First-principles data

Gd3In5O12 (space group P-3m1) (pair: Gd In) was studied in a learned potential, in random cells that it relaxed and DFT didn't, where its ordering energy by a learned potential, in cells that it relaxed and DFT didn't equals 91 meV per atom.